DFT results

* (11-20)-oriented rhombohedral Al<sub>3</sub>Cu<sub>4</sub> surface (R3m), 4.1 Å thick: DFT-HSE06 calculated band gap E<sub>g</sub> 0.00 eV; vs measured: bulk Al3Cu4 (monoclinic): band gap 0 eV (metallic, no gap)
* monoclinic ordered In<sub>0.375</sub>Ga<sub>0.625</sub>P (Cm), neutral indium-on-gallium antisite defect (site 5 of 5), 48-site supercell, all Δμ = 0 relative to the elemental phases: r2SCAN+SOC (remark: doubtful: it includes the strain energy of another functional's geometry) energy of formation 0.23 eV
* orthorhombic Ga<sub>3</sub>Ba<sub>2</sub>Si (Fmmm), neutral vacancy on the gallium sublattice (site 1 of 2), 24-site supercell, all Δμ = 0 relative to the elemental phases: DFT-HSE06 (remark: doubtful: it includes the strain energy of another functional's geometry) energy of formation 2.12 eV
* monoclinic Sn<sub>4</sub>TiS<sub>8</sub>Se<sub>2</sub> (C2/m), 2D form, 2-layer: r2SCAN+D3(BJ) valence band maximum below the vacuum level 6.35 eV